DFT results

r2SCAN gives the neutral Bᵢ defect in Au₂Cu₄Sn₃Bi₃ (P3m1, No. 156) (36-atom cell) a maximum host-atom displacement Δr_max of 2.622 Å.
PBEsol gives the neutral Mnᵢ defect in LaMn₄Al₈ (I4/mmm, No. 139) (26-atom cell) (remark: not the ground state; doubtful) a maximum host-atom displacement Δr_max of 0.465 Å.
r2SCAN predicts that the neutral Cᵢ defect in BaMgIn₃ (I4mm, No. 107) (25-atom cell) has a maximum host-atom displacement Δr_max of 0.334 Å.
r2SCAN gives a neutral O interstitial in Sn2Si4CGe5 (R3) (24-atom cell) a maximum host-atom displacement Δr_max of 0.413 Å.